According to rev-vdW-DF2, *Co(CH$_2$CHCH$_2$)(CO)$_3$ → *Co(CO)$_3$ + *CH$_2$CHCH$_2$ on the Si-terminated (111) facet of CoSi$_2$ (remark: DFT didn't follow the whole path) has a Co–C distance in the transition state, breaking bond of 2.06 Å, a magnitude of the TS imaginary frequency with the slab atoms held fixed of 53 cm-1, a net atomic Bader charges summed over the adsorbate in the transition state of -0.01 e and a ΔZPE‡ (forward) of -0.04 eV.
At the rev-vdW-DF2 level, scission of surface-bound Co(CH$_2$CHCH$_2$)(CO) into surface-bound Co(CO) and CH$_2$CHCH$_2$ on the Al/Co termination of CoAl(110) (remark: a structure isn't fully relaxed) shows a Co–C distance in the transition state, breaking bond of 2.44 Å, a magnitude of the TS imaginary frequency with the slab atoms held fixed of 58 cm-1, a net atomic Bader charges summed over the adsorbate in the transition state of -1.12 e and a ΔZPE‡ (forward) of -0.03 eV.
According to rev-vdW-DF2, the surface reaction Co(CH$_2$CHCH$_2$)* + H* = Co* + CH$_3$CHCH$_2$* on the (0001) facet of Co has a Co–C distance in the transition state, breaking bond of 3.40 Å, a C···H distance in the TS geometry (bond making) of 1.46 Å, a magnitude of the TS imaginary frequency with the slab atoms held fixed of 883 cm-1, a net atomic Bader charges summed over the adsorbate in the transition state of -0.47 e and a ΔZPE‡ (forward) of -0.02 eV.